orthorhombic TeO$_3$ (tellurium(VI) oxide) (Cmcm, #63); r2SCAN+rVV10; energy of formation -0.97 eV per atom [measured: TeO3 (R-3c): formation enthalpy -348 kJ/mol (298 K)]